crystal & space group & case & theory & remark & result \\
\hline
wurtzite GaN & P6$_3$mc & lithium-on-gallium substitution, best-case growth conditions for incorporation, μ_Li = -0.55 eV and μ_Ga = -0.27 eV with the elemental standard states as zero & r2SCAN with HSE06 band edges + a polaron self-interaction correction & not checked against measurements & defect formation energy at the valence band maximum (q = -1) 5.08 eV \\
pristine TiC(100) & - & reaction H2 → H* + H*, surface cell area 1.21 nm², p = 10 Pa & transition-state theory on optB88-vdW//r2SCAN+rVV10 & r2SCAN+rVV10 missed its lab check on barriers; the product can fall back, so it assumes a further step that takes 1 s & log₁₀ of the net reaction rate per surface site (s⁻¹) at 150 °C, side reactions ignored -5.9; log₁₀ of the net reaction rate per surface site (s⁻¹) at 250 °C, side reactions ignored -4.3; log₁₀ of the net reaction rate per surface site (s⁻¹) at 350 °C, side reactions ignored -3.8; log₁₀ of the net reaction rate per surface site (s⁻¹) at 450 °C, side reactions ignored -4.4 \\
the gas-phase dissociative electron attachment e⁻ + GeMe3(NCO) → GeMe2(NCO)⁻ + CH3 & - & - & B2GP-PLYP-D3(BJ)//ωB97X-D3(BJ) & not checked against measurements & thermodynamic threshold (T = 0 K) 1.33 eV \\
TS1 for Al–O bond cleavage in AlF$_2$(H$_2$O)-OAl(OH)$_2$(H$_2$O) (Al$_2$O$_3$ cluster model) by aqueous HF$_2$⁻ & - & 3 further explicit waters, etchant at 1 mol/L, a path on which the metal first binds the new group; at this point: Al-F forms & B3LYP-D4/C-PCM & - & internuclear distance of the scissile Al–O bond to the leaving group 1.870 angstrom; abs(ν$_{imag}$) 78 cm⁻¹; Al···F distance for the bond being formed 2.901 angstrom; bond angle between the attacking and departing groups 78 degrees \\
F-terminated m-ZrO$_2$($\bar{1}$11) (18.0 F nm⁻²) & - & ligand transfer F* + SiCl4 → Cl* + SiFCl3, which hands Cl to a top Zr atom (originally bonded to 5 F and 3 O), 1.33 nm² surface cell & r2SCAN+rVV10 & not checked against measurements; the starting site has a lower form; the surface is metastable, as it has a lower form & initial-state adsorption energy E$_{ads}$ (negative values indicate binding) -0.45 eV; reaction energy from the separated reactants to the separated products -0.14 eV; ΔE from separated reactants to adsorbed products, prior to desorption -0.07 eV \\
(Mg, Ta) co-doped layered hexagonal GaN with 33.3% Mg and 16.7% Ta on the cation sites, layers held flat & - & relaxed lattice parameters and positions (zero stress), one Ga$_{24}$Mg$_{16}$Ta$_8$N$_{48}$ SQS, no configurational averaging & DFT-LDA & not checked against measurements & a-axis lattice constant 3.447 angstrom; cell parameter c 4.388 angstrom \\
beta-Ga$_2$O$_3$ & - & interstitial hydrogen paired with a magnesium-on-gallium substitution, charge +1, spin 1/2, on the Ga site with 6 O at a mean 2.00 Å, about C1 symmetry, nucleus: O with 2 Ga at 1.92 to 2.11 Å and 1 Mg at 2.13 Å, with the most spin & DD-PBE0 on HSE06 geometries & - & ¹⁷O A$_{iso}$ -54.1 MHz; anisotropic part b of the ¹⁷O hyperfine interaction (A∥ = a$_{iso}$ + 2b) -131 MHz; oxygen-17 quadrupole coupling constant (QCC) -14.2 MHz; Voronoi atomic spin population ρ 0.888 electrons \\
amorphous In-Ga-Zn oxide (In:Ga:Zn = 2:1:1) & - & O atom (bonded to 1 In, 1 Ga and 1 Zn; 4.00 Å from the defect) at interstitial H (charge -1; as a hydroxyl; nearest metals Ga at 2.4 Å, In at 2.5 Å, In at 2.6 Å, Zn at 2.7 Å and In at 3.0 Å) & LAK on r2SCAN geometries & such values missed their lab check; a learned potential made the glass; it may ionize in a larger cell; metals trap two of the electrons, and in HSE06 such forms are almost never as stable as charge +1; the sign means little, as η is near 1 & ¹⁷O quadrupolar coupling constant C_Q -4.48 MHz \\
an isolated pair of neutral Si and Ni atoms & - & lowest electronic state found, classical scattering by the repulsive part of the potential, by centre-of-mass energy & scalar-relativistic CCSD(T) & not checked against measurements; less sure, as one determinant describes the pair poorly & momentum-transfer cross section at 100 eV 2.80 Å²; momentum-transfer cross section at 300 eV 1.73 Å²; momentum-transfer cross section at 1000 eV 0.863 Å²; momentum-transfer cross section at 3000 eV 0.400 Å² \\
InGaZnO$_4$ (amorphous) & - & O atom (bonded to 1 In, 1 Ga and 1 Zn; 3.05 Å from the defect) at interstitial H (charge -1; as H on metal; nearest metals Zn at 1.6 Å, Zn at 1.7 Å, Ga at 2.5 Å, Ga at 2.8 Å and In at 3.5 Å) & r²SCAN & such values missed their lab check; a learned potential made the glass; usually not the lowest form at this charge; includes a lasting rearrangement of the glass & ¹⁷O quadrupolar coupling constant C_Q 3.78 MHz; electric-field-gradient (EFG) asymmetry η 0.18 \\
low-density amorphous SiO$_2$ & - & reaction Si-O + H2O → Si-OH + H-O of one molecule with one Si-O bond, product structure from scission of a representative 1.61 Å bond in a 146° Si–O–Si bridge, target Si originally bound to 4 O, departing O to 2 Si & r2SCAN+rVV10 & the glass is a bond-switching model & Bader charge on the attacked Si atom 3.25 e; Bader effective charge of the departing O atom -1.49 e; Bader charge q of the O from the incoming molecule -1.45 e; q$_{Bader}$(transferred H) 0.68 e \\
Mn_3/ML-MoS$_2$ (ML = monolayer) & - & most stable flat-lying geometry & r2SCAN+rVV10 & its magnetic state differs between methods & shortest Mn-Mn internuclear distance in the cluster 2.71 angstrom; distance to the nearest surface S atom 2.28 angstrom; Q$_{Bader}$ of the cluster 1.93 e; net Hirshfeld spin moment of the cluster 4.0 μ_B; adhesion energy of the cluster to the support, without cluster relaxation energy (positive = attractive) 3.00 eV \\
Cu2O & Pn-3m & interstitial H next to interstitial H, charge 0, atom: Cu with 2 O at 1.84 to 1.85 Å, 3.2 Å from the defect & r2SCAN ΔSCF & such values missed their lab check, which had only other elements & Cu 2p core-level shift relative to the perfect crystal -0.11 eV; Cu 2p initial-state CLS vs. defect-free bulk -0.22 eV; screening contribution to the Cu 2p binding-energy shift with respect to the pristine crystal 0.11 eV \\
oxygen-deficient Ga-doped rutile TiO$_2$ (2 Ti-site Ga and 1 O vacancy in 8 f.u.) & - & lowest-energy configuration found, (110) film epitaxially strained to SnO$_2$, space group P1, axes of the ideal rutile cell with a ≤ b & GGA-PBEsol & the same calculation in PBEsol on the r2SCAN+rVV10 structure missed its lab check; for one orientation of the dopants & optical dielectric constant along the a axis 5.63; high-frequency relative permittivity ε$_∞$ in the b direction 5.77; high-frequency relative permittivity parallel to the c axis 6.31 \\
isolated Be⁰–Ca⁰ atom pair & - & lowest state found, referenced to the free atoms & scalar-relativistic MP2 & not checked against measurements; less sure, as one determinant describes the pair poorly & V(r = 1.2 Å) 14.37 eV; V(r = 1.3 Å) 10.84 eV; V(r = 1.4 Å) 8.511 eV; V(r = 1.5 Å) 6.892 eV; V(r = 1.6 Å) 5.697 eV; V(r = 1.8 Å) 4.042 eV \\
w-GaN:Sc with Sc at 16.7% of cation sites, located in every other (0001) cation plane & - & Ga$_{40}$Sc$_8$N$_{48}$ periodic cell, no epitaxial constraint, relaxed lattice, free of domain walls & HSE & not checked against measurements & stiffness coefficient C11 324 GPa; stiffness coefficient C12 134 GPa; stiffness coefficient C13 111 GPa; stiffness coefficient C33 322 GPa; stiffness coefficient C44 85 GPa \\
amorphous oxide with a metal composition of In:Ga:Zn = 4:2:3 & - & O atom (bonded to 1 In and 2 Ga at 1.80 to 2.17 Å), pristine, quenched model 2 & LAK on r2SCAN geometries & such values missed their lab check; a learned potential made the glass & ¹⁷O quadrupolar coupling constant C_Q 4.66 MHz \\
gaseous Sn(dmamp) & - & name: (1-dimethylamino-2-methyl-2-propoxo)tin & ωB97M-V without VV10//ωB97X-D3(BJ) & - & molecular dipole moment 4.57 D \\
amorphous phase of HfSiO$_4$ & - & reaction Si-O + H2O → Si-OH + H-O of one molecule with one Si-O bond, at one 1.65 Å bond between the attacked Si (bonded to 4 O) and the leaving O (bonded to 1 Si and 2 Hf, at 102° and 127° to the bond), selected for its low transition state & PBE0-D3(BJ) on r2SCAN+rVV10 geometries & a learned potential made the glass & theoretical E$_g$(Γ) before the molecule arrives 6.72 eV; theoretical supercell band gap at Γ with the unreacted molecule nearby 6.90 eV \\
4H-SiC & P6$_3$mc & interstitial hydrogen paired with silicon on the carbon site, 4H polytype, charge 0, spin 1/2, on the hexagonal site of C, about Cs symmetry, nucleus: Si with 1 H at 1.66 Å and 4 Si at 2.15 to 2.19 Å, part of the defect, 1.66 Å from the atom with the most spin & PBEsol on HSE06 geometries & this charge is never the stable one; the isotropic part lacks core polarization & isotropic ²⁹Si hyperfine parameter A$_{iso}$ -49.3 MHz; ²⁹Si anisotropic hyperfine parameter b (with A∥ = a + 2b) -10.2 MHz \\
orthorhombic Hf0.5Zr0.5O2(100) on amorphous SiO2 & - & O atom (bonded to 2 Hf at 1.99 to 2.54 Å and 1 Zr at 2.04 Å; 2.7 Å from the defect's centre; 3.1 Å into the orthorhombic Hf0.5Zr0.5O2 from the interface) at an O vacancy (charge -2; 5.7 Å into the orthorhombic Hf0.5Zr0.5O2 from the interface) in a stack & HSE06 ΔSCF & atoms' shifts narrowly missed their lab check; one small model of the interface; the alloy is an ordered stand-in & core-level O 1s binding-energy shift (relative to the mean line inside the orthorhombic Hf0.5Zr0.5O2 without the defect) -1.00 eV \\
bixbyite In$_2$O$_3$ & Ia$\bar{3}$ & erbium-on-indium substitution, In site with C2 symmetry, neutral charge state & r²SCAN & - & Er displacement from the ideal lattice site 0.00 angstrom \\
InMe3 adsorbed on hydroxylated rutile SnO2(110), with 4.7 terminal OH and 4.7 bridging OH per nm² & - & non-dissociative adsorption, θ = 0.78 nm⁻² & HSE06-D3//r2SCAN+rVV10 & not checked against measurements; depends on the slab's thickness; at best metastable, as a reacted form is lower in r2SCAN+rVV10 & adsorption energy, negative when adsorption is favourable -0.92 eV \\
reaction 2 TaI5(g) + 11 [Al(CH3)2Cl]2(g) → Ta2Al(s) + 10 Al(CH3)2I(g) + 11 Al(CH3)Cl2(g) + 13 CH3(g) & - & - & RPBE//rev-vdW-DF2 & this method missed its lab check, putting depositions too far uphill & electronic contribution to the reaction energy 29.00 eV; reaction free energy at 200 °C with each gas at 1 bar 10.45 eV; reaction free energy at 300 °C with each gas at 1 bar 7.00 eV; reaction free energy at 400 °C with each gas at 1 bar 3.60 eV \\
bond scission of adsorbed BH$_2$N(CH$_3$)$_2$ that gives BHN(CH$_3$)$_2$* and H* on molybdenum (321) & - & - & optB88-vdW//rev-vdW-DF2 & not checked against measurements & reaction energy relative to isolated adsorbed species, without coadsorbate interactions -0.38 eV \\
clean W(110) & - & reaction SiH(NMe2)3 → Si(NMe2)3* + H* (SiH(NMe2)3 = tris(dimethylamino)silane) at a full inhibitor layer of aniline (bound by aniline → C6H6N* + ½ H2; 2.0 per nm²), 1.48 nm² supercell & r2SCAN+rVV10 & not checked against measurements & ΔE$_{TS}$ (vs. separated reactants) -0.44 eV; ΔE$_r$ for forming the adsorbed products from the non-interacting reactants -0.90 eV \\
the reactant complex of the gas-phase protolysis Rh(acac)(cod) + N2H4 → Rh(NH2NH)(cod) + Hacac & - & singlet; Hacac: acetylacetone (enol), acac: acetylacetonate, cod: 1,5-cyclooctadiene & ωB97M-V//ωB97X-D3(BJ) & not checked against measurements & ΔH_298 with respect to the isolated reactants -27.3 kJ mol⁻¹ \\
amorphous gallium-zinc oxide (1:5 Ga:Zn) & - & Zn atom (neighbours O at 1.95, 1.96 and 1.99 Å; nearest metal Zn at 2.86 Å; 1.92 Å from the defect) at an O vacancy (charge +1; the missing O was bonded to 1 Ga and 3 Zn; nearest metals Ga at 1.7 Å, Zn at 1.9 Å, Zn at 2.2 Å, Zn at 2.7 Å and Zn at 3.3 Å) & LAK on r2SCAN geometries & not checked against measurements; a learned potential made the glass; the structure isn't a minimum in HSE06; the isotropic part lacks core polarization; this form is never the stable one in HSE06 & isotropic part of the ⁶⁷Zn hyperfine interaction 163 MHz; smallest-magnitude principal component of the zinc-67 hyperfine interaction 153 MHz; intermediate-magnitude principal value of the ⁶⁷Zn hyperfine tensor 154 MHz; ⁶⁷Zn hyperfine tensor eigenvalue of greatest magnitude 182 MHz \\
the aqueous cleavage of the Sn-O bond of Sn(OH)3-OSn(OH)3 (a cluster model of SnO2) by NH2OH (by its O) & - & 3 further explicit waters, etchant at 1 mol/L, a path on which the metal first binds the new group & LC-ωPBE-D3(BJ)/SMD//B3LYP-D4 & this method missed its lab check; includes the metal's uptake of water; the metal may hold too few waters; forms with a further bridge, which can be much lower, were left out & ΔG$_{RC}$ relative to isolated reactants (T = 25 °C) -84.7 kJ mol⁻¹; relative Gibbs energy of TS1 (Sn-O formation, 25 °C, separated reactants taken as zero) -51.7 kJ mol⁻¹; G(first intermediate) − G(separated reactants) at 25 °C (intermediate with the bond intact and a new non-water group on the metal) -63.0 kJ mol⁻¹; Gibbs free energy change from the isolated reactants to the second transition state (involving 2 H transfers) at 25 °C -64.4 kJ mol⁻¹; Gibbs free energy of the second intermediate (bond intact, new non-water ligand on the metal) relative to the separated reactants at 25 °C -95.4 kJ mol⁻¹; G$_{rel}$ of the 3rd TS (2 H transfers, T = 25 °C, separated reactants as reference) -45.6 kJ mol⁻¹ \\
amorphous indium-gallium oxide (2:1 In:Ga) & - & Ga atom (neighbours O at 1.81, 1.85, 1.85 and 1.99 Å; nearest metal In at 3.05 Å; 2.32 Å from the defect) at an O vacancy (charge +2; the missing O was bonded to 1 In and 2 Ga; nearest metals Ga at 2.3 Å, Ga at 2.4 Å, In at 2.4 Å, Ga at 3.1 Å and Ga at 3.1 Å) & HSE06 ΔSCF on r2SCAN geometries & not checked against measurements; a learned potential made the glass; the structure isn't a minimum in HSE06; includes a lasting rearrangement of the glass; without the cell's charged background, about 0.2 eV higher per unit of positive charge & Ga 2p core-level binding energy shift relative to the Ga average in the defect-free film 0.70 eV \\
a free-standing (001) film of 6 cation layers cut from θ (C2/m) Al2O3 & - & indexed on a 11.8 × 2.9 × 5.6 Å cell, 2×1 cell, with 2 H2O taken up on each face per 34 Å² cell & PBEsol on r2SCAN+rVV10 geometries & not checked against measurements & total energy minus the energies of α-phase bulk (corundum, R$\bar{3}$c) and isolated H$_2$O at 0 K 50.5 meV per cation; energy of the crystal that it was cut from relative to the bulk α (corundum, R-3c) phase 94.7 meV per cation \\
gas-phase reaction Hf(NiPr2)4 → HfH(NiPr2)3 + iPrN=CMe2 & - & - & transition-state theory on ωB97M(2)//ωB97M-V & not checked against measurements & base-10 logarithm of the high-pressure limiting rate constant (in s⁻¹) at 200 °C -5.6; base-10 logarithm of the high-pressure limiting rate constant (in s⁻¹) at 300 °C -2.4; base-10 logarithm of the high-pressure limiting rate constant (in s⁻¹) at 400 °C -0.1 \\